formula & system & theory & remark & surface stress f along the 5.92 Å cell axis (f > 0 for tension) [N/m] & surface stress component perpendicular to the 5.92 Å axis (positive in tension) [N/m] & magnitude of the surface shear stress along the 5.92 Å cell edge [N/m] \\
\hline
free-standing rock-salt (Fm-3m) MgO(100) slab with 8 cation layers & 2×2 slab model with a 35 Å² cross section, 4 HF added to each of its two faces & r2SCAN+rVV10 & not checked against measurements & 3.10 & -0.47 & 0.00 \\